DFT results

formula, system, method, remark, "excess energy normalised to surface area, averaged over both sides, taking the crystal and free HF and H2O at 0 K as zero [J/m^2]", energy with respect to the bulk monoclinic (P21/c) phase and isolated HF and H2O molecules at 0 K [meV per cation]
Pca2_1 ZrO2 (011) slab in vacuum (8 cation layers), "polarization along c, fluorine substituted for oxygen 2:1 on both surfaces, 3 O replaced per surface per 38 Å² cell", LDA on r2SCAN+rVV10 geometries, not checked against measurements; includes the effect of the field from its faces' net charge, -0.900, -225.4